Simulation summary

| Compound | Symmetry | System | Functional | sum of Cl atomic spin populations [electrons] | sum of Nb atomic spin populations [electrons] | sum of O atomic spin populations [electrons] | sum of Zr atomic spin populations [electrons] |
|---|---|---|---|---|---|---|---|
| monoclinic ZrO2 | P21/c | Cl on O's site next to Nb on Zr's site, charge +1, spin 1/2, on the O site with 3 Zr at a mean 2.09 Å, about C1 symmetry | DD-PBE0 on HSE06 geometries | 0.02 | 0.73 | 0.20 | 0.05 |